Simulation summary

r²SCAN run on CdAuAgO2 [C2/c, monoclinic] (remark: doubtful) finished: hole effective mass (harmonic mean over directions) = 0.449 m0